a shorted capacitor of polar (Pca21) HfO2 (001) between Rh(111) electrodes, 8 cation planes thick, fcc Rh strained to fit the film, abrupt single-domain model, polarization counted from cubic fluorite | r2SCAN+rVV10 (remark: the same calculation in HSE06 missed its lab check; the electrode is strained by up to 5.8%) | p-type Schottky barrier with polarisation pointing towards the interface: 1.86 eV
ferroelectric Pca2_1 HfO₂(001) film sandwiched between Pt(111) electrodes under short-circuit conditions, monodomain ferroelectric 8 cation layers thick, fcc Pt strained to be commensurate with it, sharp interfaces, zero of polarization at cubic fluorite | LDA on r2SCAN+rVV10 geometries (remark: the same calculation in HSE06 missed its lab check; the electrode is strained by up to 6.2%; an electrode reconstructed) | p-type Schottky barrier with polarisation pointing towards the interface: 1.25 eV